DFT results

* near-interface V_Ga at HfO2/GaAs(110), 1.1 Å from interface 2 toward the GaAs bulk, bottom (110) GaAs/HfO2 boundary, bonds to 3 As + 1 O: TASK (remark: one site in one model; one charge is only metastable; the defect moves or rebonds away from this site; the same calculation in HSE06 missed its lab check) Fermi level position above the GaAs VBM where the stable charge state changes between +1 and 0 -0.43 eV, Fermi level position above the GaAs VBM where the stable charge state changes between 0 and -1 -0.04 eV